{"formula": "TiNbVBi", "sg": "I4/mmm", "case": "-1% biaxial strain in the (100) plane", "xc": "PBEsol", "volume per atom [Å^3/atom]": 17.5}
{"formula": "ordered CdSe0.5Te0.5", "sg": "P3m1, #156", "xc": "PET-MAD-S 1.6 (machine-learned potential)", "volume per atom [Å^3/atom]": 31.9}
{"formula": "SrCuO6I", "sg": "P312, #149", "xc": "HISS", "remark": "without LO-TO splitting", "highest Γ-point phonon frequency [cm-1]": 779}
{"formula": "BeCuGaTe3", "sg": "Cm", "xc": "r²SCAN", "formation energy [eV per atom]": -0.36}
{"formula": "Sr2AuSb", "sg": "Amm2", "xc": "TPSS", "formation energy [eV per atom]": -0.88}
{"formula": "InGa2AlAs4", "sg": "Pmm2, #25", "case": "+2.4% (100) biaxial strain", "xc": "PBEsol", "remark": "without LO-TO splitting", "highest Γ-point phonon frequency [cm-1]": 353}
{"formula": "RhNiAl2", "sg": "Cmmm, #65", "xc": "HSE03", "remark": "doubtful: it relaxed to a cell whose proportions differ from the given one's by over 8%", "density of states within about 0.2 eV of the Fermi energy [states/eV per atom]": 0.306, "average electron speed at the Fermi level [10⁵ m/s]": 7.506}
{"formula": "WPt4Al3", "sg": "P4/mmm, #123", "xc": "PBEsol", "lowest ω_opt(Γ) (< 0 if imaginary) [cm-1]": 38.71}
{"formula": "PdAuIn", "sg": "Imma, #74", "xc": "PET-OMat-S (machine-learned potential)", "volume per atom [Å^3/atom]": 21.5}
{"formula": "CaCoF6", "sg": "R-3m", "case": "on the lattice of BaCoF6", "xc": "HSE06", "calculated band gap [eV]": 2.68}
{"formula": "AgGa3As2Te2", "sg": "P-4m2, #115", "xc": "optB88-vdW", "formation energy [eV per atom]": -0.26}
{"formula": "MgCd3SeTe3", "sg": "R3m, #160", "case": "[11-20]–[0001] shear strain: +3.6%", "xc": "HSE06", "remark": "without LO-TO splitting", "highest Γ-point phonon frequency [cm-1]": 256}
{"formula": "Sr4B2O6BrCl", "sg": "P3m1, #156", "xc": "r²SCAN", "static dielectric constant": 8.7}
{"formula": "In3Al2P4As", "sg": "R3m, #160", "xc": "r²SCAN", "formation energy [eV per atom]": -0.49}
{"formula": "GaGe2Bi", "sg": "I-42d, #122", "xc": "PBEsol", "incompressibility [GPa]": 51}
{"formula": "ordered GeS0.5Te0.5", "sg": "Cm, #8", "case": "-1% (001) biaxial strain", "xc": "PBEsol", "strain energy [meV per atom]": 1.131, "mean in-plane stress σ∥ (positive = tensile) [GPa]": -0.814}
{"formula": "MgAuAl4", "sg": "C2/m, #12", "xc": "HISS+SOC", "lowest ω_opt(Γ) (< 0 if imaginary) [cm-1]": 59.34}
{"formula": "B7NAs6", "sg": "R3, #146", "xc": "HSE06", "calculated direct band gap [eV]": 3.253}
{"formula": "K2NaLiTe2", "sg": "P-4m2", "xc": "PBEsol", "static dielectric constant": 9.2}
{"formula": "YSi2TaO8", "sg": "I-4m2, #119", "xc": "MACE-MPA-0 (machine-learned potential)", "volume per atom [Å^3/atom]": 11.4}
{"formula": "CdHgVO4", "sg": "Cm, #8", "xc": "r²SCAN", "lowest ω_opt(Γ) (< 0 if imaginary) [cm-1]": 74.24}
{"formula": "Sr3Sc2O6", "sg": "I4/mmm, #139", "case": "-1.2% (001) biaxial strain", "xc": "vdW-DF3-opt1", "volume per atom [Å^3/atom]": 14.6}
{"formula": "CaLaIrCu", "sg": "Amm2, #38", "xc": "vdW-DF-C09", "density of states within about 0.2 eV of the Fermi energy [states/eV per atom]": 0.560, "average electron speed at the Fermi level [10⁵ m/s]": 4.139}
{"formula": "Si4CGe3", "sg": "Amm2, #38", "case": "at p = 6 GPa", "xc": "r²SCAN", "volume per atom [Å^3/atom]": 17.4}
{"formula": "InGaO3", "sg": "Pcca", "xc": "r²SCAN", "calculated band gap [eV]": 1.94, "experimental value": "InGaO3 (β-Ga2O3 type, C2/m): band gap = 3.3 eV (approximate)"}
{"formula": "HfRuIrAl", "sg": "F-43m", "xc": "HSE06", "calculated band gap [eV]": 0.63}
{"formula": "Zn3Ga3SbAs2S3", "sg": "Cm, #8", "xc": "SCAN+rVV10", "electron effective mass m* [m0]": 0.12}
{"formula": "BaZnBO3F", "sg": "P-6, #174", "xc": "r2SCAN+D3(BJ)-ATM", "static dielectric constant": 9.5}
{"formula": "Al3NbO7", "sg": "Cmcm, #63", "xc": "PBEsol", "remark": "doubtful", "hole effective mass (harmonic mean over directions) [m0]": 1.990}
{"formula": "Mg6InSn", "sg": "P-6m2", "xc": "MACE-MPA-0 (machine-learned potential)", "lowest ω_opt(Γ) (< 0 if imaginary) [cm-1]": 68.77}
{"formula": "NbCo2", "sg": "Immm", "xc": "RPA@PBEsol", "remark": "doubtful: it includes the strain energy of another functional's geometry", "formation energy [eV per atom]": 0.05, "experimental value": "NbCo2 (Fd-3m): formation enthalpy = -13.7 kcal/mol (298 K)"}
{"formula": "ScPdCuGe2", "sg": "I-4m2, #119", "case": "-3.6% (001) biaxial strain, out-of-plane dimension fixed", "xc": "SevenNet-l3i5 (machine-learned potential)", "remark": "without LO-TO splitting", "highest Γ-point phonon frequency [cm-1]": 344}